restructured a-Al2O3 with OH groups after adsorption of 1.8 HCl molecules per nm² (1.11 nm² cell) was studied in r2SCAN+rVV10 (remark: a rebuilt layer, which a real surface needn't reach; from a provisional projection; one patch of a glass that a learned potential made), where its mean ICOHP for Cl-Al pairs where the added Cl binds to 1 Al equals -6.79 eV and its ICOBI_avg (Cl–Al) for added Cl with 1 Cl–Al bonds equals 0.76.
Within r2SCAN+rVV10, AlN(10-10), with one OH on each top Al and one H on each top N, after adsorbing 4.3 HCl per nm² (0.93 nm² cell) (remark: a rebuilt layer, which a real surface needn't reach; from a provisional projection; the starting surface has a lower form) is found to have a mean ICOHP for Cl-Al pairs where the added Cl binds to 1 Al of -7.84 eV and an ICOBI_avg (Cl–Al) for added Cl with 1 Cl–Al bonds of 0.96.
initially clean Al(111) after adsorption of 1.2 Cl atoms per nm² (0.83 nm² cell) was studied in r2SCAN+rVV10 (remark: from a provisional projection), where its mean ICOHP for Cl-Al pairs where the added Cl binds to 1 Al equals -6.09 eV and its ICOBI_avg (Cl–Al) for added Cl with 1 Cl–Al bonds equals 0.73.